DFT results

Task: estimate the r²SCAN result for Al3P2As in P-4m2.
Answer: lattice constant a 3.921 Å and lattice constant c 16.63 Å